DFT (r2SCAN) predicts that orthorhombic LaNi4Si (space group Cmmm, No. 65) has a rms displacement along one axis at 298 K (La) of 0.079 Å, a rms displacement along one axis at 298 K (Ni) of 0.081 Å and a rms displacement along one axis at 298 K (Si) of 0.074 Å.